{"compound": "anatase TiO₂(001) fluorinated with 4.7 terminal F nm⁻²", "system": "etch step HCl(g) → Cl (on 1 Ti) + H (on 1 O), with the surface's Ti-F formed (HCl splitting its H-Cl bond, starting over Ti and O), periodic surface cell, 1.28 nm² in area", "method": "ωB97M-V//r²SCAN+rVV10", "remark": "not checked against measurements", "adsorption energy of the reactant in the initial state, negative when bound [eV]": -0.22, "reaction energy referenced to the separated reactants [eV]": -0.62}
{"compound": "Si0.5Ge0.5(100)-(2×1), with one Cl on each dimer atom", "system": "etch step H(g) → H (on the site's neighbour Ge), with the surface's Si-Ge parted (the first reaction of H• near the Si-Ge back bond of (*Ge)2SiCl2; once the site has reacted with 1 Cl2), near the site: one Ge that starts bonded to Si at 2.37, Si at 2.39, Si at 2.42 and Ge at 2.47 Å, 1.22 nm² cell", "method": "RPBE//r²SCAN+rVV10", "remark": "not checked against measurements; includes the strain of a crowded layer; one random arrangement of the alloy", "energy of adsorption before reaction (negative = favourable) [eV]": 0.10, "ΔE_rxn from isolated reactants to product [eV]": -1.01}
{"compound": "unpassivated Cu(111) surface", "system": "reaction H2O → OH* + H* (dissociative adsorption), slab model with a 0.88 nm² lateral cell", "method": "rev-vdW-DF2//r²SCAN+rVV10", "remark": "not checked against measurements", "ΔE_ads before reaction (negative if bound) [eV]": -0.29, "energy of reaction, from isolated reactants to product [eV]": -0.15, "ΔE_rxn from the separated reactants to the product, at the most favourable site found [eV]": -0.22}
{"compound": "Si(100) (2×1) surface with two H per dimer, one on each dimer atom", "system": "reaction Si-H* + V(NMe2)4 → Si-V(NMe2)3* + HNMe2 (ligand exchange on a hydrogen-ended surface), slab model with a 1.18 nm² lateral cell", "method": "HSE06-D3(BJ)//r²SCAN+rVV10 with a ωB97M-V cluster correction", "remark": "not checked against measurements", "ΔE_ads before reaction (negative if bound) [eV]": -0.77, "E(separated products) − E(separated reactants) [eV]": -0.30, "reaction energy ΔE, separated reactants → adsorbed products (before desorption) [eV]": -0.21, "ΔE_des of the gaseous product [eV]": -0.09}
{"compound": "LaF3(0001)", "system": "ligand transfer F* + Al(CH3)2(OCH3) → OCH3* + AlF(CH3)2, which hands OCH3 to a top La atom (originally bonded to 9 F), 1.33 nm² cell", "method": "HSE06-D3(BJ)//r²SCAN+rVV10", "remark": "not checked against measurements", "adsorption energy of the reactant in the initial state, negative when bound [eV]": -2.34}
{"compound": "α-AlF3(01-12) with one added AlF3 unit", "system": "ligand transfer F* + GeCl4 → Cl* + GeFCl3, which hands Cl to the added Al atom (originally bonded to 5 F), 1.92 nm² cell", "method": "rev-vdW-DF2//r²SCAN+rVV10", "remark": "not checked against measurements", "adsorption energy of the reactant in the initial state, negative when bound [eV]": -0.54, "reaction energy before product desorption, relative to the separated reactants [eV]": 0.30, "E_rxn for the most stable form of the surface found, isolated reactants to isolated products [eV]": 0.43}
{"compound": "hydroxylated rutile-phase SnO₂(110) bearing 4.7 terminal and 4.7 bridging OH groups per nm²", "system": "reaction OH* + NH3 → NH2* + H2O (surface group's replacement), slab model with a 1.29 nm² lateral cell", "method": "r²SCAN+rVV10", "remark": "not checked against measurements; sensitive to the slab's thickness", "ΔE_ads before reaction (negative if bound) [eV]": -0.58, "reaction energy ΔE, separated reactants → adsorbed products (before desorption) [eV]": -0.21}
{"compound": "β-Si₃N₄(101̄0) (NH₂: 4.5 nm⁻², NH: 4.5 nm⁻²)", "system": "etch step (*N)2SiF2 + H2O(g) → (*N)SiF2(OH) + *NH (H2O breaking the Si-N back bond; once the site has reacted with 1 HF), simulation box with 1.32 nm² in-plane area", "method": "HSE06-D3(BJ)//r²SCAN+rVV10 with a ωB97M-V cluster correction", "remark": "not checked against measurements", "energy of adsorption before reaction (negative = favourable) [eV]": -0.68, "ΔE_rxn from isolated reactants to product [eV]": -0.38}
{"compound": "H/4H-SiC(0001) at a coverage of one H on every surface Si site", "system": "etch step (*C)3Si• + HCl(g) → (*C)3SiCl + H(g) (the dangling bond taking Cl from HCl), simulation box with 0.98 nm² in-plane area", "method": "HSE06-D3(BJ)//r²SCAN+rVV10", "remark": "not checked against measurements; on the hexagonally stacked one of this polytype's two terraces", "energy of adsorption before reaction (negative = favourable) [eV]": -0.17, "net energy change from isolated reactants to isolated products [eV]": -0.41, "energy of the adsorbed products relative to the separated reactants [eV]": -0.42, "E_des of the gaseous product [eV]": 0.01}
{"compound": "(111)A-oriented InP with a clean 2×2 surface", "system": "reaction Ga(CH3)3(g) → Ga(CH3)2* + CH3* (dissociative adsorption; Ga(CH3)2 goes to the P atom and CH3 to the In atom) at two bonded surface atoms (bare In and bare P), slab model with a 1.80 nm² lateral cell", "method": "rev-vdW-DF2//r²SCAN+rVV10", "remark": "not checked against measurements", "ΔE_ads before reaction (negative if bound) [eV]": -0.62, "energy of reaction, from isolated reactants to product [eV]": -1.06}
{"compound": "hydroxylated α-cristobalite SiO₂(101) with 4.9 single silanols per nm²", "system": "reaction O-SiHMe2* + O3 → O-SiMe2(OOOH)* (oxidant's insertion; following O-H* + SiH2Me2 → O-SiHMe2* + H2; the grafted Si is bonded to one O of the surface), slab model with a 1.63 nm² lateral cell", "method": "ωB97M-V//r²SCAN+rVV10", "remark": "not checked against measurements", "ΔE_ads before reaction (negative if bound) [eV]": -0.32, "energy of reaction, from isolated reactants to product [eV]": -4.13, "ΔE_rxn from the separated reactants to the product, at the most favourable site found [eV]": -4.32}
{"compound": "hydroxylated α-Al2O3(0001), with 5.1 terminal OH and 5.1 bridging OH per nm²", "system": "reaction O-H* + ZrCp(NMe2)3 → O-Zr(C5H5)(NMe2)2* + HNMe2 (first ligand exchange), 1.37 nm² cell", "method": "r²SCAN+rVV10", "remark": "not checked against measurements", "ΔE_ads before reaction (negative if bound) [eV]": -1.75, "ΔE_rxn from the separated reactants to the separated products, at the most favourable site found [eV]": -1.82}
{"compound": "hydroxylated (111) surface of bixbyite-type In₂O₃, bearing 3.4 bridging OH groups per square nanometre", "system": "reaction O-InCl2* + H2O → O-InCl(OH)* + HCl (co-reactant's ligand exchange; following O-H* + InCl3 → O-InCl2* + HCl; the grafted In is bonded to one O and one OH of the surface), slab model with a 1.78 nm² lateral cell", "method": "rev-vdW-DF2//r²SCAN+rVV10", "remark": "not checked against measurements", "ΔE_ads before reaction (negative if bound) [eV]": -0.98, "E(separated products) − E(separated reactants) [eV]": 0.81, "reaction energy ΔE, separated reactants → adsorbed products (before desorption) [eV]": 0.54, "ΔE_des of the gaseous product [eV]": 0.28}
{"compound": "(100) surface of β-ZrF₄ with one ZrF₄ unit added", "system": "ligand transfer F* + SnCl4 → Cl* + SnFCl3, which hands Cl to the added Zr atom (originally bonded to 6 F), periodic surface cell, 1.54 nm² in area", "method": "ωB97M-V//r²SCAN+rVV10", "remark": "not checked against measurements", "adsorption energy of the reactant in the initial state, negative when bound [eV]": -0.83, "energy of reaction between the separated reactants and the separated products [eV]": 0.65, "reaction energy before product desorption, relative to the separated reactants [eV]": -0.56, "energy change on desorption of the gaseous product [eV]": 1.21}
{"compound": "clean GaN(101̄0) surface", "system": "reaction AlCl3(g) → AlCl2* + Cl* (dissociative adsorption; AlCl2 goes to the N atom and Cl to the Ga atom) at two top atoms that face each other across a trough (bare Ga and bare N), slab model with a 1.32 nm² lateral cell", "method": "ωB97M-V//r²SCAN+rVV10", "remark": "not checked against measurements", "ΔE_ads before reaction (negative if bound) [eV]": -3.54, "energy of reaction, from isolated reactants to product [eV]": -3.40}
{"compound": "uncovered monoclinic HfO₂ (001)", "system": "etch step *HfBr + HBr(g) → *HfBr-Br + H (on 1 O), where Br is shared with Hf (HBr splitting its H-Br bond; once the site has reacted with 1 HBr), periodic surface cell, 1.06 nm² in area", "method": "RPBE//r²SCAN+rVV10", "remark": "not checked against measurements; the surface is metastable, as it has a lower form", "adsorption energy of the reactant in the initial state, negative when bound [eV]": 0.07, "reaction energy referenced to the separated reactants [eV]": -0.01}